wurtzite GaN (P63mc), B on Ga's site next to interstitial Be, charge +1, spin 1/2, about Cs symmetry, nucleus: Ga with 4 N at 1.93 to 2.08 Å, 2.5 Å from the atom with the most spin, mean of 2 alike by PBEsol on HSE06 geometries (remark: this charge is never the stable one; the isotropic part lacks core polarization) → isotropic ⁶⁹Ga hyperfine coupling a -33.0 MHz, axial ⁶⁹Ga hyperfine coupling b (A∥ = a + 2b) 9.43 MHz